Relaxed structures from a DFT study of these cases:
- an O vacancy with added 2 H near the interface of SiO2 on the polar faces of 4H-SiC (model 3)
- an O vacancy near the interface of SiO2 on the polar faces of 4H-SiC (model 3)

They can include metastable forms and reference structures, such as a clean host or a free molecule. Learned potentials proposed many of the starting structures, and made any amorphous part.

A periodic cell (C91H10O61Si119, charge +2), relaxed in r2SCAN:
281
Lattice="11.0972 0 0 -0.4268 11.089 0 -0.2774 0.1456 26.3739" pbc="T T T"
C 4.127 4.503 0.6
C 3.272 7.491 0.583
C 0.039 0.059 0.74
C 8.031 0.793 0.663
C 5.031 1.532 0.691
C 1.961 2.19 0.743
C 10.131 3.018 0.719
C 7.138 3.771 0.665
C 1.156 5.227 0.736
C 5.506 9.65 0.666
C 9.298 5.974 0.785
C 6.313 6.715 0.751
C 0.334 8.18 0.784
C 8.509 8.989 0.815
C 2.417 10.417 0.836
Si 3.717 2.758 1.224
Si 9.773 1.269 1.261
Si 6.739 2.034 1.297
Si 0.727 3.504 1.323
Si 8.851 4.249 1.309
Si 5.853 4.987 1.293
Si 2.867 5.745 1.255
Si 8.03 7.21 1.333
Si 5.012 7.947 1.289
Si 4.19 10.891 1.271
Si -0.103 6.463 1.356
Si 2.029 8.665 1.365
Si 10.23 9.453 1.395
Si 7.172 10.19 1.358
Si 1.626 0.551 1.611
C 9.731 1.283 3.193
C 6.73 2.029 3.192
C 3.725 2.768 3.159
C 0.749 3.505 3.222
C 8.857 4.243 3.209
C 5.862 4.987 3.188
C 2.887 5.737 3.172
C -0.095 6.466 3.245
C 8.018 7.223 3.224
C 5.012 7.948 3.191
C 7.166 10.17 3.235
C 4.171 10.895 3.193
C 2.042 8.673 3.256
C 10.178 9.433 3.277
C 1.617 0.551 3.405
Si 6.303 0.306 3.836
Si 8.442 2.516 3.824
Si 5.44 3.262 3.808
Si 2.461 4.007 3.815
Si 10.568 4.742 3.847
Si 7.579 5.481 3.825
Si 4.587 6.222 3.818
Si 6.725 8.44 3.836
Si 3.746 9.176 3.848
Si 3.347 1.055 3.874
Si 0.313 1.8 3.894
Si 1.613 6.95 3.859
Si 9.728 7.703 3.866
Si 0.77 9.893 3.933
Si 8.881 10.66 3.859
C 6.305 0.303 5.739
C 8.441 2.519 5.733
C 5.447 3.263 5.719
C 2.467 4.007 5.73
C 7.582 5.482 5.73
C 4.592 6.225 5.725
C 6.726 8.437 5.739
C 3.334 1.053 5.77
C 0.324 1.795 5.783
C 10.577 4.746 5.75
C 1.616 6.958 5.76
C 9.724 7.703 5.766
C 3.745 9.181 5.753
C 0.765 9.909 5.815
C 8.872 10.656 5.761
Si 6.729 2.029 6.341
Si 8.868 4.25 6.345
Si 5.87 4.992 6.337
Si 1.615 0.561 6.392
Si 9.717 1.293 6.372
Si 3.746 2.781 6.359
Si 0.763 3.521 6.374
Si 2.893 5.728 6.361
Si -0.091 6.471 6.373
Si 8.012 7.208 6.353
Si 5.02 7.944 6.358
Si 2.047 8.677 6.395
Si 10.147 9.425 6.397
Si 7.16 10.159 6.359
Si 4.176 10.902 6.373
C 6.729 2.026 8.238
C 8.877 4.256 8.24
C 5.867 4.994 8.237
C 8.018 7.211 8.248
C 1.611 0.563 8.302
C 9.723 1.29 8.262
C 3.74 2.78 8.255
C 0.768 3.521 8.278
C 2.89 5.732 8.263
C -0.085 6.482 8.275
C 5.018 7.943 8.261
C 2.044 8.684 8.298
C 10.149 9.432 8.303
C 7.163 10.153 8.264
C 4.169 10.9 8.27
Si 7.16 3.762 8.826
Si 10.995 0.072 8.918
Si 8.019 0.795 8.862
Si 5.012 1.545 8.866
Si 2.047 2.291 8.912
Si 10.152 3.013 8.867
Si 4.158 4.498 8.879
Si 1.188 5.248 8.899
Si 9.302 5.988 8.867
Si 6.314 6.72 8.858
Si 3.317 7.444 8.905
Si 0.336 8.205 8.918
Si 8.445 8.923 8.901
Si 5.452 9.667 8.877
Si 2.464 10.413 8.907
C 7.162 3.764 10.699
C 6.322 6.724 10.749
C 8.021 0.787 10.76
C 5.003 1.544 10.764
C 2.049 2.298 10.843
C 10.153 3.008 10.764
C 4.147 4.499 10.789
C 1.182 5.255 10.812
C 9.317 5.995 10.765
C 3.312 7.439 10.83
C 0.343 8.222 10.849
C 8.454 8.914 10.835
C 5.452 9.663 10.781
C 2.459 10.418 10.824
C -0.107 0.082 10.858
Si 6.729 2.038 11.284
Si 8.875 4.259 11.299
Si 5.877 4.994 11.3
Si 1.612 0.577 11.442
Si 9.689 1.321 11.439
Si 0.742 3.531 11.408
Si -0.085 6.493 11.431
Si 8.022 7.167 11.429
Si 5.035 7.928 11.384
Si 7.164 10.154 11.374
Si 4.179 10.904 11.384
Si 3.769 2.788 11.462
Si 2.876 5.713 11.47
Si 2.062 8.694 11.451
Si 10.15 9.443 11.457
C 6.725 2.017 13.106
C 8.897 4.271 13.125
C 5.859 5.001 13.121
C 0.711 3.557 13.289
C -0.065 6.519 13.349
C 5.039 7.899 13.273
C 7.156 10.133 13.287
C 4.203 10.892 13.289
C 1.621 0.598 13.376
C 8.022 7.129 13.382
C 2.092 8.709 13.408
C 9.639 1.342 13.461
C 3.799 2.792 13.462
C 2.871 5.698 13.476
C 10.155 9.468 13.467
Si 6.331 0.359 13.758
Si 10.503 4.802 13.846
Si 3.387 1.038 13.927
Si 8.275 2.694 13.888
Si 5.649 3.324 13.896
Si 7.534 5.281 13.886
Si 4.65 6.153 13.87
Si 6.74 8.368 13.863
Si 0.818 9.964 13.904
Si 8.8 10.683 13.895
Si 0.284 1.86 13.975
Si 2.395 3.931 14.04
Si 1.625 6.992 14.033
Si 9.712 7.681 14.004
Si 3.863 9.165 13.952
C 7.161 3.757 15.125
O 6.46 0.564 15.391
O 10.169 4.98 15.456
O 4.935 5.969 15.475
H 9.728 7.707 15.491
O 6.689 8.358 15.499
O 3.431 0.816 15.567
O 4.157 9.125 15.612
O 2.025 3.575 15.658
O 1.604 7.263 15.714
O 1.108 10.017 15.741
O 8.443 10.658 15.746
H 1.315 9.087 16.021
Si 0.82 2.526 16.159
H 7.157 3.771 16.211
H 9.218 10.705 16.328
Si 5.481 8.731 16.513
Si 2.431 0.175 16.625
Si 6.944 11.132 16.574
Si 10.452 4.791 17.032
O 1.343 1.263 17.065
O -0.289 3.206 17.145
Si 4.726 6.026 17.068
Si 1.8 6.629 17.23
O 6.161 9.965 17.346
O 3.174 5.845 17.381
O 7.915 1.178 17.532
O 0.672 5.558 17.508
O 5.192 7.519 17.527
O 5.486 4.838 17.819
O 2.689 10.574 17.863
O 9.325 5.441 17.99
O 1.728 7.765 18.372
Si 7.594 1.685 19.04
O 7.016 3.183 19.024
Si 5.681 4.08 19.239
Si 9.591 6.176 19.446
O 10.473 7.561 19.415
Si 2.545 10.498 19.498
O 4.441 3.115 19.629
O 6.523 0.673 19.715
Si 0.869 8.14 19.726
O 8.996 1.634 19.828
O 1.119 9.759 19.803
O 3.808 9.583 19.927
O 8.129 6.58 19.972
O 3.006 0.911 20.099
O 10.39 5.072 20.333
O 5.91 5.192 20.378
O 5.87 7.847 20.491
Si 3.816 2.152 20.795
Si 6.742 6.518 20.8
Si 4.769 8.896 21.052
O 1.35 7.57 21.16
Si 6.264 0.573 21.337
Si 9.044 1.684 21.449
O 4.996 1.501 21.689
O 2.897 3.028 21.772
Si 10.341 4.473 21.844
O 5.571 10.125 21.754
O 9.382 3.179 21.908
O 10.124 0.639 22.011
O 7.585 1.216 22.005
O 3.8 8.091 22.041
O 2.78 5.668 22.099
Si 2.456 7.24 22.315
O 7.099 6.384 22.37
O 0.678 4.124 22.465
Si 2.28 4.232 22.655
O 9.643 5.608 22.729
O 8.738 9.625 23.256
Si 8.259 5.998 23.427
Si 9.505 11.04 23.46
O 2 7.592 23.859
O -0.12 11.01 24.114
O 2.709 4.173 24.225
O 8.656 7.271 24.316
Si 8.05 8.736 24.424
O 9.028 0.833 24.458
O 7.803 4.88 24.469
O 6.443 8.613 24.514
O 5.293 4.159 24.595
O 7.125 2.422 24.655
O 4.063 6.41 24.745
O 3.954 9.113 24.672
O 5.961 11.098 24.651
Si 3.16 7.737 25.05
Si 3.924 4.828 25.109
Si 7.589 0.989 25.185
Si 6.767 3.878 25.184
Si 5.379 9.674 25.184
Si 0.83 0.393 25.56
O 1.368 1.968 25.697
O 8.536 9.442 25.787
O 1.752 10.548 25.784
H 4.759 1.66 25.965
H 9.887 3.188 25.994
H 0.824 5.368 26.011
H 6.054 6.86 26.029
H 9.057 6.134 26.07
H 0.056 8.338 26.059

A periodic cell (C91H10O61Si119, charge +1, net moment 1 μB), relaxed in r2SCAN:
281
Lattice="11.0972 0 0 -0.4268 11.089 0 -0.2774 0.1456 26.3739" pbc="T T T"
C 4.122 4.492 0.588
C 3.278 7.482 0.594
C 0.042 0.051 0.741
C 8.034 0.787 0.669
C 5.035 1.524 0.695
C 1.964 2.182 0.748
C 10.135 3.01 0.722
C 7.139 3.765 0.664
C 1.159 5.219 0.74
C 5.513 9.642 0.676
C 9.303 5.966 0.783
C 6.317 6.708 0.753
C 0.34 8.171 0.787
C 8.515 8.98 0.816
C 2.419 10.408 0.834
Si 3.721 2.749 1.228
Si 9.777 1.262 1.268
Si 6.742 2.027 1.304
Si 0.732 3.495 1.331
Si 8.855 4.241 1.311
Si 5.853 4.979 1.292
Si 2.87 5.735 1.261
Si 8.035 7.202 1.338
Si 5.019 7.938 1.299
Si 4.194 10.883 1.278
Si -0.099 6.454 1.361
Si 2.034 8.657 1.372
Si 10.236 9.444 1.401
Si 7.18 10.182 1.366
Si 1.63 0.542 1.614
C 9.741 1.273 3.196
C 6.739 2.02 3.196
C 3.734 2.758 3.161
C 0.758 3.495 3.226
C 8.865 4.234 3.208
C 5.869 4.977 3.187
C 2.896 5.726 3.175
C -0.086 6.457 3.247
C 8.028 7.213 3.226
C 5.022 7.938 3.197
C 7.177 10.16 3.239
C 4.18 10.885 3.196
C 2.051 8.664 3.26
C 10.188 9.423 3.28
C 1.626 0.54 3.406
Si 6.314 0.296 3.844
Si 8.452 2.507 3.831
Si 5.45 3.253 3.815
Si 2.471 3.997 3.823
Si 7.589 5.471 3.83
Si 4.596 6.211 3.826
Si 6.736 8.43 3.845
Si 3.356 1.045 3.88
Si 0.324 1.79 3.902
Si 10.577 4.733 3.854
Si 1.623 6.94 3.866
Si 9.738 7.693 3.874
Si 3.756 9.166 3.857
Si 0.779 9.883 3.941
Si 8.892 10.65 3.869
C 6.32 0.291 5.743
C 8.457 2.508 5.735
C 5.463 3.251 5.72
C 2.481 3.995 5.732
C 7.597 5.471 5.732
C 4.606 6.213 5.728
C 6.741 8.426 5.744
C 3.348 1.04 5.772
C 0.34 1.783 5.787
C 10.591 4.735 5.753
C 1.63 6.947 5.762
C 9.738 7.692 5.769
C 3.759 9.169 5.756
C 0.779 9.897 5.818
C 8.888 10.645 5.766
Si 5.887 4.98 6.346
Si 1.631 0.548 6.404
Si 9.733 1.281 6.384
Si 6.746 2.018 6.35
Si 3.762 2.769 6.366
Si 0.777 3.51 6.382
Si 8.883 4.239 6.355
Si 2.908 5.717 6.37
Si -0.076 6.461 6.385
Si 8.027 7.197 6.365
Si 5.035 7.933 6.369
Si 2.06 8.665 6.406
Si 10.162 9.412 6.411
Si 7.177 10.147 6.372
Si 4.191 10.889 6.382
C 6.752 2.012 8.241
C 8.896 4.242 8.244
C 5.889 4.981 8.237
C 1.631 0.548 8.306
C 9.744 1.277 8.267
C 3.761 2.766 8.254
C 0.786 3.509 8.278
C 2.909 5.721 8.266
C -0.067 6.471 8.281
C 8.037 7.199 8.254
C 5.036 7.931 8.263
C 2.059 8.67 8.3
C 10.169 9.418 8.31
C 7.184 10.141 8.269
C 4.188 10.885 8.27
Si 7.181 3.749 8.838
Si -0.084 0.056 8.936
Si 8.043 0.78 8.878
Si 5.035 1.528 8.87
Si 2.067 2.278 8.916
Si 10.173 2.998 8.881
Si 4.181 4.486 8.882
Si 1.206 5.236 8.908
Si 9.322 5.975 8.88
Si 6.333 6.708 8.869
Si 3.334 7.437 8.918
Si 0.355 8.192 8.944
Si 8.467 8.911 8.921
Si 5.473 9.654 8.889
Si 2.484 10.394 8.921
C 7.187 3.751 10.708
C 8.053 0.772 10.77
C 5.036 1.523 10.757
C 2.076 2.283 10.833
C 10.18 2.991 10.773
C 4.176 4.487 10.78
C 1.205 5.241 10.812
C 9.34 5.979 10.77
C 6.343 6.712 10.753
C 3.331 7.434 10.833
C 8.481 8.901 10.841
C 5.479 9.649 10.782
C 2.485 10.393 10.828
C -0.085 0.064 10.862
C 0.362 8.207 10.872
Si 6.76 2.019 11.295
Si 8.903 4.244 11.314
Si 5.901 4.985 11.312
Si 1.638 0.555 11.438
Si 3.804 2.769 11.443
Si 0.771 3.516 11.412
Si 8.048 7.157 11.439
Si 5.054 7.919 11.396
Si 7.191 10.138 11.402
Si 4.204 10.883 11.394
Si 9.722 1.302 11.472
Si 2.903 5.708 11.459
Si -0.064 6.475 11.454
Si 2.076 8.678 11.502
Si 10.171 9.433 11.514
C 6.763 1.996 13.112
C 8.928 4.254 13.139
C 5.883 4.994 13.137
C 1.659 0.565 13.328
C 0.76 3.543 13.303
C 5.06 7.89 13.278
C 7.182 10.119 13.286
C 4.226 10.875 13.289
C 3.848 2.768 13.409
C 2.905 5.695 13.415
C -0.049 6.488 13.367
C 8.05 7.115 13.376
C 9.689 1.325 13.483
C 2.103 8.685 13.476
C 10.173 9.459 13.481
Si 6.359 0.333 13.783
Si 3.405 1.021 13.896
Si 0.359 1.813 13.932
Si 8.318 2.667 13.895
Si 5.687 3.303 13.887
Si 10.532 4.777 13.876
Si 7.564 5.276 13.888
Si 4.661 6.152 13.873
Si 6.769 8.359 13.862
Si 2.487 3.943 13.958
Si 9.738 7.681 14.019
Si 3.88 9.153 13.977
Si 0.821 9.959 14.028
Si 8.813 10.662 14.041
Si 1.641 6.945 14.072
C 7.189 3.745 15.129
O 6.457 0.548 15.405
O 3.408 0.853 15.547
O 10.208 4.853 15.509
O 4.819 5.959 15.496
H 9.734 7.655 15.501
O 6.71 8.264 15.491
O 2.269 3.624 15.598
O 4.22 9.155 15.624
O 1.596 6.952 15.74
O 0.984 10.197 15.7
O 8.484 10.686 15.684
Si 0.978 2.693 16.05
H 7.149 3.757 16.214
Si 5.553 8.747 16.516
Si 2 11.141 16.515
Si 7.112 11.1 16.476
Si 10.282 4.883 17.129
Si 4.696 6.055 17.096
O 1.523 1.399 17.176
H 9.286 2.858 17.189
Si 1.724 6.44 17.285
O 6.298 9.957 17.308
O 7.899 1.23 17.471
O 5.197 7.542 17.53
O 0.718 5.197 17.553
O 3.184 5.851 17.572
O 9.814 3.45 17.736
O 5.531 4.874 17.804
O 2.681 10.563 17.821
O 9.425 6.05 17.866
H 1.661 1.608 18.117
O 1.484 7.587 18.412
Si 7.574 1.662 18.985
O 7.013 3.176 19.05
Si 5.689 4.094 19.21
Si 9.52 6.441 19.448
Si 2.567 10.52 19.445
O 4.423 3.137 19.562
O 6.488 0.673 19.68
O 10.328 7.837 19.665
O 8.968 1.544 19.791
Si 0.808 8.181 19.773
O 1.169 9.776 19.792
O 3.844 9.672 19.925
O 2.943 0.984 19.971
O 8.023 6.648 19.968
O 10.308 5.236 20.235
O 5.87 5.182 20.387
O 5.779 7.843 20.531
Si 3.791 2.189 20.725
Si 6.665 6.525 20.816
Si 4.751 8.957 21.076
O 1.319 7.609 21.202
Si 6.249 0.608 21.299
Si 9.025 1.705 21.395
O 4.933 1.487 21.627
O 2.879 3.08 21.7
Si 10.318 4.556 21.715
O 9.426 3.213 21.75
O 5.596 10.164 21.765
O 10.089 0.673 22.018
O 7.547 1.304 21.972
O 2.836 5.737 22.083
O 3.737 8.221 22.073
O 0.682 4.253 22.319
Si 2.443 7.295 22.329
O 7.039 6.38 22.384
Si 2.28 4.3 22.585
O 9.59 5.606 22.679
O 8.738 9.635 23.258
Si 8.224 5.995 23.41
Si 9.491 11.058 23.457
O 1.991 7.591 23.888
O -0.129 11.03 24.108
O 2.692 4.199 24.165
O 8.646 7.266 24.293
Si 8.053 8.735 24.42
O 9.016 0.836 24.465
O 7.787 4.878 24.463
O 6.446 8.616 24.516
O 5.277 4.144 24.589
O 7.113 2.418 24.659
O 4.065 6.407 24.747
O 3.954 9.108 24.692
O 5.953 11.097 24.663
Si 3.906 4.821 25.089
Si 3.162 7.731 25.067
Si 7.58 0.989 25.195
Si 6.754 3.874 25.184
Si 5.382 9.669 25.196
Si 0.828 0.392 25.561
O 1.372 1.966 25.699
O 8.547 9.426 25.787
O 1.749 10.544 25.782
H 4.765 1.651 25.969
H 9.894 3.178 25.997
H 0.829 5.358 26.014
H 6.057 6.856 26.031
H 9.061 6.128 26.067
H 0.064 8.33 26.063

A periodic cell (C91H10O61Si119, charge +1, net moment 1 μB), relaxed in r2SCAN:
281
Lattice="11.0972 0 0 -0.4268 11.089 0 -0.2774 0.1456 26.3739" pbc="T T T"
C 4.13 4.496 0.588
C 3.283 7.485 0.591
C 0.046 0.054 0.736
C 8.041 0.789 0.662
C 5.039 1.526 0.689
C 1.969 2.184 0.743
C 10.139 3.012 0.719
C 7.145 3.767 0.66
C 1.164 5.221 0.736
C 5.518 9.646 0.671
C 9.308 5.968 0.781
C 6.322 6.711 0.75
C 0.343 8.173 0.783
C 8.519 8.984 0.812
C 2.423 10.41 0.829
Si 3.726 2.752 1.224
Si 9.782 1.264 1.264
Si 6.747 2.029 1.298
Si 0.736 3.497 1.327
Si 8.859 4.243 1.309
Si 5.859 4.982 1.29
Si 2.875 5.738 1.258
Si 8.04 7.204 1.334
Si 5.023 7.941 1.296
Si 4.198 10.885 1.272
Si -0.095 6.456 1.358
Si 2.038 8.659 1.368
Si 10.24 9.447 1.396
Si 7.184 10.184 1.362
Si 1.634 0.544 1.609
C 9.743 1.274 3.193
C 6.741 2.021 3.19
C 3.736 2.76 3.157
C 0.76 3.496 3.222
C 8.868 4.235 3.206
C 5.872 4.978 3.184
C 2.898 5.727 3.171
C -0.084 6.458 3.244
C 8.03 7.215 3.222
C 5.024 7.939 3.193
C 7.179 10.162 3.235
C 4.182 10.887 3.191
C 2.052 8.665 3.256
C 10.19 9.425 3.276
C 1.627 0.542 3.401
Si 6.315 0.297 3.84
Si 8.454 2.507 3.828
Si 5.451 3.253 3.81
Si 2.473 3.998 3.819
Si 7.591 5.473 3.827
Si 4.598 6.213 3.822
Si 6.738 8.431 3.841
Si 3.357 1.046 3.876
Si 0.325 1.791 3.898
Si 10.579 4.734 3.851
Si 1.624 6.941 3.862
Si 9.74 7.695 3.87
Si 3.757 9.167 3.852
Si 0.781 9.885 3.937
Si 8.893 10.651 3.865
C 6.319 0.291 5.738
C 8.456 2.508 5.732
C 5.462 3.251 5.716
C 2.48 3.995 5.729
C 10.59 4.735 5.75
C 7.597 5.471 5.729
C 4.606 6.213 5.724
C 6.741 8.426 5.74
C 3.346 1.04 5.767
C 0.338 1.783 5.783
C 1.629 6.947 5.758
C 9.738 7.693 5.766
C 3.757 9.169 5.752
C 0.778 9.898 5.814
C 8.887 10.645 5.763
Si 6.745 2.017 6.346
Si 5.886 4.979 6.341
Si 1.629 0.549 6.4
Si 9.732 1.281 6.381
Si 3.761 2.768 6.362
Si 0.775 3.51 6.379
Si 8.883 4.238 6.352
Si 2.906 5.717 6.365
Si -0.078 6.461 6.381
Si 8.026 7.197 6.361
Si 5.034 7.933 6.363
Si 2.059 8.666 6.401
Si 10.161 9.412 6.408
Si 7.175 10.147 6.368
Si 4.19 10.889 6.377
C 6.748 2.01 8.237
C 8.894 4.24 8.242
C 5.887 4.98 8.233
C 8.034 7.198 8.25
C 1.626 0.547 8.303
C 9.74 1.276 8.265
C 3.757 2.765 8.25
C 0.782 3.507 8.276
C 2.905 5.72 8.262
C -0.071 6.47 8.278
C 5.033 7.931 8.258
C 2.055 8.67 8.296
C 10.165 9.417 8.306
C 7.18 10.14 8.265
C 4.184 10.885 8.265
Si 7.178 3.746 8.834
Si -0.088 0.054 8.935
Si 8.039 0.778 8.877
Si 5.031 1.528 8.866
Si 2.063 2.277 8.913
Si 10.17 2.996 8.88
Si 4.177 4.484 8.876
Si 1.201 5.234 8.904
Si 9.318 5.973 8.877
Si 6.33 6.707 8.863
Si 3.33 7.436 8.909
Si 0.35 8.191 8.94
Si 8.463 8.91 8.919
Si 5.469 9.654 8.884
Si 2.48 10.394 8.916
C 7.184 3.746 10.703
C 6.338 6.71 10.746
C 8.045 0.768 10.768
C 5.029 1.522 10.755
C 2.069 2.281 10.832
C 10.175 2.988 10.775
C 4.17 4.484 10.775
C 1.198 5.238 10.811
C 9.333 5.976 10.768
C 3.325 7.434 10.823
C 8.474 8.899 10.839
C 5.471 9.649 10.777
C 2.478 10.394 10.821
C -0.092 0.061 10.859
C 0.354 8.204 10.867
Si 6.753 2.014 11.295
Si 8.898 4.241 11.314
Si 5.899 4.98 11.3
Si 1.63 0.551 11.439
Si 3.796 2.765 11.438
Si 0.766 3.513 11.411
Si 2.898 5.71 11.442
Si 8.04 7.155 11.438
Si 5.049 7.919 11.386
Si 7.183 10.133 11.402
Si 4.195 10.883 11.394
Si 9.713 1.295 11.473
Si -0.073 6.472 11.452
Si 2.068 8.679 11.491
Si 10.164 9.43 11.514
C 6.751 1.99 13.112
C 8.924 4.248 13.139
C 5.881 4.985 13.12
C 1.647 0.563 13.324
C 0.756 3.541 13.315
C 5.05 7.89 13.265
C 7.17 10.111 13.286
C 4.213 10.877 13.287
C 3.834 2.767 13.418
C 2.899 5.703 13.412
C -0.06 6.482 13.369
C 8.039 7.111 13.376
C 9.675 1.318 13.478
C 2.093 8.687 13.45
C 10.166 9.454 13.478
Si 6.347 0.326 13.787
Si 4.669 6.151 13.845
Si 3.387 1.013 13.917
Si 0.346 1.806 13.931
Si 8.307 2.661 13.898
Si 5.683 3.301 13.887
Si 2.48 3.953 13.9
Si 10.52 4.772 13.887
Si 7.558 5.27 13.886
Si 6.755 8.353 13.866
Si 9.727 7.681 14.018
Si 3.862 9.153 13.964
Si 0.817 9.959 14.04
Si 8.802 10.652 14.043
Si 1.628 6.963 14.05
C 7.178 3.742 15.124
O 6.449 0.531 15.408
O 10.187 4.834 15.518
O 4.858 5.929 15.463
H 9.723 7.649 15.5
O 6.669 8.231 15.495
O 3.381 0.867 15.554
O 2.217 3.633 15.63
O 4.191 9.14 15.604
O 1.582 6.999 15.72
O 1 10.171 15.689
O 8.465 10.646 15.681
Si 0.802 2.486 16.155
H 7.18 3.731 16.209
H 2.63 4.186 16.332
Si 2.337 0.132 16.549
Si 5.505 8.734 16.507
Si 7.097 11.067 16.481
O 1.403 1.35 17.146
Si 10.265 4.876 17.131
Si 4.69 6.03 17.054
Si 1.724 6.48 17.254
O 6.267 9.923 17.304
O 3.137 5.687 17.373
O 7.891 1.169 17.487
O 0.682 5.284 17.544
O 5.091 7.529 17.515
O 9.869 3.386 17.648
O 5.508 4.875 17.803
O 2.676 10.594 17.802
O 9.344 5.981 17.884
O 1.655 7.58 18.432
H 9.885 3.175 18.591
Si 7.583 1.676 18.964
O 7.022 3.191 19.007
Si 5.703 4.104 19.212
Si 9.536 6.426 19.444
Si 2.587 10.545 19.417
O 4.44 3.162 19.59
O 10.422 7.779 19.571
O 6.525 0.694 19.702
O 8.995 1.667 19.779
Si 0.885 8.172 19.759
O 1.206 9.763 19.793
O 3.865 9.659 19.875
O 8.077 6.722 20.022
O 3.023 0.951 20.058
O 10.289 5.184 20.222
O 5.931 5.208 20.363
O 5.799 7.867 20.531
Si 3.818 2.195 20.751
Si 6.692 6.559 20.825
Si 4.755 8.983 21.051
O 1.338 7.58 21.199
Si 6.27 0.637 21.316
Si 9.055 1.719 21.401
O 5 1.567 21.664
O 2.89 3.085 21.718
Si 10.338 4.569 21.736
O 9.476 3.209 21.81
O 5.583 10.193 21.76
O 10.106 0.655 21.991
O 7.591 1.302 21.977
O 2.892 5.744 22.086
O 3.747 8.245 22.058
O 0.711 4.309 22.327
Si 2.474 7.298 22.324
O 7.036 6.393 22.398
Si 2.312 4.316 22.59
O 9.592 5.638 22.662
O 8.747 9.631 23.252
Si 8.229 6.006 23.412
Si 9.502 11.055 23.442
O 2.01 7.589 23.881
O -0.122 11.035 24.1
O 2.704 4.214 24.174
O 8.651 7.269 24.305
O 9.025 0.837 24.448
Si 8.059 8.74 24.419
O 7.809 4.873 24.455
O 6.452 8.621 24.512
O 5.292 4.155 24.587
O 7.124 2.421 24.655
O 3.959 9.116 24.69
O 5.962 11.101 24.657
O 4.085 6.417 24.753
Si 3.922 4.831 25.092
Si 3.172 7.736 25.065
Si 7.592 0.99 25.187
Si 6.768 3.878 25.18
Si 5.388 9.675 25.191
Si 0.832 0.395 25.554
O 1.375 1.969 25.694
O 8.549 9.436 25.784
O 1.753 10.546 25.777
H 4.768 1.653 25.964
H 9.897 3.181 25.994
H 0.834 5.36 26.011
H 6.062 6.859 26.029
H 9.066 6.128 26.066
H 0.067 8.331 26.059
